First-principles data

Calculations on Cs2SnGeI6 (space group R3m) (+1% uniaxial strain along [11-20]) with DFT (PBEsol) yield a lattice constant a of 8.467 Å, a lattice constant c of 41.39 Å, a density of 4.696 g/cm³, a mean distance to the nearest neighbour of 3.201 Å, a shortest distance from Sn to its first shell of neighbours of 3.037 Å and a longest distance from Sn to its first shell of neighbours of 3.084 Å.

With r2SCAN meta-GGA, we obtain for BaV4O9 (space group Pmmn) a formation energy of -2.82 eV/atom.